Computed values

monoclinic MgGaAlO₄ (#8), lead dopant on an aluminum site (6-fold site), 1 out of 8
functional: WC
remark: doubtful: it includes the strain energy of another functional's geometry
substitution energy E_sub: 7.23 eV

trigonal TaW₂MoP₄ (#156), hafnium dopant on a tungsten site (site 1 of 2), 1 out of 8
functional: r²SCAN+SOC
remark: doubtful: it includes the strain energy of another functional's geometry
substitution energy E_sub: -1.95 eV